Computed values

aqueous-phase reaction of NH$_3$ with Si(OH)$_3$-SiH$_3$ (Si cluster model) that breaks the Si-Si bond, microsolvated by 3 extra waters, 1 mol/L etchant, associative route / DLPNO-CCSD(T)/CBS//B3LYP-D4 plus ωB97M-V/SMD solvation (remark: this method missed its lab check) / free energy of the product complex with respect to the isolated reactants at 25 °C -62.9 kJ mol⁻¹
amorphous In-Ga-Zn oxide (In:Ga:Zn = 1:2:1), O atom (bonded to 1 In and 2 Ga; 3.98 Å from the defect) at an O vacancy (charge 0; the missing O was bonded to 1 Ga and 3 Zn; nearest metals Zn at 1.5 Å, Zn at 1.6 Å, Zn at 1.6 Å, Ga at 2.7 Å and In at 3.5 Å) / LAK on r2SCAN geometries (remark: such values missed their lab check; a learned potential made the glass) / C_Q (e²qQ/h) of ¹⁷O 4.92 MHz
disordered RuO$_2$ adlayer on Ru(0001) with surface OH coverage of 3.8 per nm² (model of native RuOx on Ru), reaction O-H* + Ru(tmm)(CO)3 → O-Ru(CO)3(tmm·H)* (Ru(tmm)(CO)3 = tricarbonyl(trimethylenemethane)ruthenium) at a full inhibitor layer of butanethiol (bound by BuSH + OH* → C4H9S* + H2O; 3.8 per nm²), less one molecule per cell,, simulation cell cross-section 1.57 nm² / r2SCAN+rVV10 (remark: an unconfirmed saddle; one patch of a glass that a learned potential made; the reference layer relaxed to a lower form) / q$_{Bader}$ of the reacting O atom at the transition state -1.11 e / q$_{Bader}$ of the reacting H atom at the transition state 0.56 e / q$_{Bader}$ of the reacting Ru atom at the transition state 0.95 e / q$_{Bader}$ of the reacting C atom at the transition state -0.22 e
breaking of the Si-O bond by H2O attack on Si(CH$_3$)$_2$(OH)-OSi(OH)$_3$ (a molecular model of low-k organosilicate) in aqueous media, extra explicit H2O: 3, medium: pure water, mechanism: associative / r2SCAN-D4/SMD//B3LYP-D4 (remark: this method missed its lab check) / G$_{rel}$ of the reactant complex (RC) at 25 °C, with the infinitely separated reactants set to zero -4.4 kJ mol⁻¹ / Gibbs free energy of the first intermediate (adduct) relative to the separated reactants at 25 °C 108.1 kJ mol⁻¹ / ΔG(separated reactants → adduct Int2) at 25 °C 103.7 kJ mol⁻¹ / G(TS3) − G(separated reactants) at 25 °C for Si–O bond breaking with 3 H transfers 118.3 kJ mol⁻¹ / free energy of the product complex with respect to the isolated reactants at 25 °C 9.4 kJ mol⁻¹
amorphous 10:1:1 indium-gallium-zinc oxide, In atom (bonded to 5 O; 3.73 Å from the defect) at interstitial H (charge -1; as a hydroxyl; nearest metals In at 2.6 Å, Ga at 2.7 Å, In at 2.7 Å, In at 3.1 Å and Zn at 3.2 Å) / LAK on r2SCAN geometries (remark: such values missed their lab check, which had only other elements; a learned potential made the glass; metals trap two of the electrons, and in HSE06 such forms are almost never as stable as charge +1; includes a lasting rearrangement of the glass) / ¹¹⁵In C_Q -152 MHz
a 3-atom Pt cluster on bare β-Si3N4(0001), unreacted with the surface / r2SCAN+rVV10 (remark: this method missed its lab check; a much lower form may have been missed; the surface is metastable, as it has a lower form) / energy of the heaped or upright form less the flat-lying form 3.61 eV
AlCl4(ads) on Al3Sc(111) with Al/Sc termination / rev-vdW-DF2 (remark: some starts fell apart, so it may be short-lived) / d(Cl_ads–Al_surf), shortest 2.77 Å / d(Cl_ads–Sc_surf), shortest 2.62 Å / longest intra-adsorbate Al-Cl bond length 2.22 Å
the reaction C2H4* → CH2CH* + H* on Si-terminated C49-TiSi2(021) (axes a < c < b) / harmonic transition-state theory on optB88-vdW//rev-vdW-DF2 (remark: the same calculation in rev-vdW-DF2 missed its lab check on barriers) / log10(k$_1$/s⁻¹), forward step, T = 200 °C 4.8 / log10(k$_1$/s⁻¹), forward step, T = 300 °C 6.2 / log10(k$_1$/s⁻¹), forward step, T = 400 °C 7.2 / log10 k$_b$ (s⁻¹ per site, unit coverages) at 300 °C 4.7 / log10 of the reactive sticking probability at 300 °C -1.2
clean (100) surface of TiN, MoOCl4 adsorbed on a full inhibitor layer of butanal (bound by butanal → C4H7O* + ½ H2; 5.6 per nm²), 1.78 nm² supercell, gas pressure 10 Pa / transition-state theory on r2SCAN+rVV10 (remark: not checked against measurements; each molecule is taken to wait as the bound ion; the adsorbed precursor is ionized, so this holds only at about one per cell; with estimated vibrations) / log10 of the equilibrium fractional coverage of the molecular (non-dissociated) precursor state at 400 °C, ignoring its reactions -0.9
AlEt3 adsorbed on hydroxylated monoclinic HfO2(-111), with 2.3 terminal OH and 2.3 bridging OH per nm², undissociated, 0.76 molecules/nm² / ωB97M-V//r2SCAN+rVV10 (remark: not checked against measurements; counts from the monomer, though the vapour can be largely dimers; a bond of the surface opens) / adsorption energy, negative when adsorption is favourable -2.28 eV
InGaZnO$_4$ with an amorphous structure, O atom (bonded to 3 Ga and 1 Zn; 3.26 Å from the defect) at an O vacancy (charge 0; the missing O was bonded to 2 In, 1 Ga and 1 Zn; nearest metals In at 2.0 Å, In at 2.1 Å, Ga at 2.4 Å, Zn at 2.4 Å and In at 3.2 Å) / LAK on r2SCAN geometries (remark: such values missed their lab check; a learned potential made the glass) / C_Q (e²qQ/h) of ¹⁷O 3.38 MHz
substitutional nitrogen impurity (N_O) in an amorphous oxide of In and Zn in the atomic ratio 1:3, O site with original O–Zn bond lengths of 1.96, 1.96, 2.00 and 2.05 Å, E$_F$ at the CBM, referenced to ½N$_2$ and ½O$_2$ / HISS (remark: a learned potential made the glass; not checked against measurements, and a related check on crystals missed; one site in one model) / defect formation energy, q = +1 6.52 eV / defect formation energy, q = -1 3.70 eV